Simulation summary

formula  symmetry  system  method  remark  result
Ga3AlP3Sb  R3m  -  PBEsol  -  average volume per atom 22 A^3/atom
Na2RuBr6 (sodium ruthenium bromide)  Fm-3m  -  PBEsol+SOC  -  average DOS within approximately ±0.2 eV of the Fermi level 0.520 states/eV per atom; largest local magnetic moment (spin contribution) 1.323 μB; maximum absolute m_orb over all atomic sites 0.199 μB
Co4Pd5  I4/mmm  -  MACE-MPA-0 (machine-learned potential)  without LO-TO splitting  highest Γ-point phonon frequency 204 cm^-1
Zn2SnGe2O8  C2/m  -  PBEsol  -  electron effective mass m* 0.24 m_e
Hf2CrN  P-3m1  -  PET-OMat-S (machine-learned potential)  -  average volume per atom 15 A^3/atom
AgNi2VS4  P-42m  -1.2% uniaxial strain along [110]  PBEsol  -  calculated electronic band gap 0.0 eV
TaMoSi3C5  R3m  -  HSE06  -  average volume per atom 12 A^3/atom
TiTa2Nb3 intermetallic  P4/mmm  uniaxial strain ∥ [110]: +3%, transverse dimensions constant  PBEsol  -  average DOS within approximately ±0.2 eV of the Fermi level 1.680 states/eV per atom; strain energy per atom 10.67 meV/atom; stress along the uniaxial loading direction (positive for tension) 6.166 GPa
Cd3HgZn2Te6 (cadmium mercury zinc telluride)  P3m1  -  WC  -  formation energy from the elements -0.3 eV atom⁻¹
NaAgLi2ZrO4  Cm  -  PBEsol  -  formation energy from the elements -2.0 eV atom⁻¹
calcite CaCO3  R-3c  -  GW (G0W0 from HSE06)  -  calculated electronic band gap 8.7 eV
Zn2CdAl2Se6  P1  -  r²SCAN+D4  -  direction-averaged hole mass mh (harmonic mean) 1.022 m_e
BaSrAg4Ge2Si2  Amm2  (001) biaxial strain, ε = +3%  HSE06  -  average volume per atom 23 A^3/atom
AuSn2In intermetallic  I-4m2  -  PET-OMat-S (machine-learned potential)  -  lowest optical phonon frequency at Γ (imaginary shown as negative) 18.73 cm^-1
Ga2Te5 (gallium telluride)  I4/m  uniaxial strain ∥ [001]: -2.4%  r²SCAN+D4  -  average high-frequency dielectric constant 12.16; long-wavelength refractive index n∞ averaged over polarisation directions 3.487
CsAgH3 (cesium silver hydride)  I4/mmm  -  PET-OMat-S (machine-learned potential)  -  shear modulus (VRH average) 6.61 GPa; VRH Young's modulus 16.27 GPa; elastic tensor component C11 19.22 GPa; elastic tensor component C12 1.25 GPa; elastic tensor component C13 7.82 GPa; elastic tensor component C33 19.95 GPa
MgBe2F6 (magnesium beryllium fluoride)  P-31m  -  rMS-RPBEl  -  formation energy from the elements -3.0 eV atom⁻¹
Ti2CGe MAX phase  -  +1.5% biaxial strain parallel to (10-10), zero out-of-plane strain  r²SCAN+D3(BJ)-ATM  -  average DOS within approximately ±0.2 eV of the Fermi level 0.401 states/eV per atom; strain energy per atom 7.609 meV/atom; average in-plane normal stress (+ tensile, − compressive) 5.901 GPa
Zn2CdHgS3Se  Amm2  -  Stillinger-Weber (force field)  -  average volume per atom 23 A^3/atom
V3C2Si  P63/mmc  -  PBEsol  -  average volume per atom 10 A^3/atom
Mo2SiGe3  Amm2  -  HSE06  -  formation energy from the elements -0.3 eV atom⁻¹
Co3PdGeSi3  R3  -  optB86b-vdW  -  average DOS within approximately ±0.2 eV of the Fermi level 0.437 states/eV per atom
Ge4SeTe3  P4/mmm  -  rSCAN  -  average volume per atom 26 A^3/atom
AgLi2LaP2 (silver lithium lanthanum phosphide)  P-3m1  uniaxial strain ∥ [0001]: -1.5%  LDA  -  average volume per atom 17 A^3/atom
MgZn3Se4 (magnesium zinc selenide)  Pmm2  -  HSE06  -  calculated min. direct gap 2.659 eV; direction-averaged hole mass mh (harmonic mean) 0.341 m_e
CoPt2NiSi2 (cobalt platinum nickel silicide)  R3m  -  r2SCAN  -  average DOS within approximately ±0.2 eV of the Fermi level 0.323 states/eV per atom
AgTlSiSe4  I-4  -  PET-MAD-S 1.6 (machine-learned potential)  without LO-TO splitting  highest Γ-point phonon frequency 399 cm^-1
Cd6PbTe7 (cadmium lead telluride)  R3m  -  PET-OMat-S (machine-learned potential)  without LO-TO splitting  highest Γ-point phonon frequency 143 cm^-1
LaH2I  R-3m  -  rVV10  without LO-TO splitting  highest Γ-point phonon frequency 1021 cm^-1
SrMgAu2Sn2 intermetallic  P-3m1  -  r²SCAN+SOC  -  average volume per atom 24 A^3/atom
AlB4P5  R3m  -  PBEsol  -  lowest optical phonon frequency at Γ (imaginary shown as negative) 89.52 cm^-1
WMo2CoRu  Fmm2  -  SOGGA11  -  average volume per atom 15 A^3/atom